{"formula": "ordered GaSb0.125As0.875", "sg": "Fmm2, #42", "case": "close pair", "xc": "GFN1-xTB (tight binding)", "pair interaction energy E_int (negative values indicate attraction) [eV]": -0.008}
{"formula": "Ge3Si12P", "sg": "P1", "case": "far pair", "xc": "GFN1-xTB (tight binding)", "pair interaction energy E_int (negative values indicate attraction) [eV]": -0.034}
{"formula": "Li8BC7", "sg": "Fmm2, #42", "case": "close pair", "xc": "DFT (PBE)", "remark": "doubtful: it includes the strain energy of another functional's geometry", "pair interaction energy E_int (negative values indicate attraction) [eV]": -0.650}
{"formula": "Hg9Zn9P2S16", "sg": "Cm", "case": "far pair", "xc": "DFT (PBEsol)", "remark": "doubtful: the reference from which the result counts may be unsound", "pair interaction energy E_int (negative values indicate attraction) [eV]": 0.093}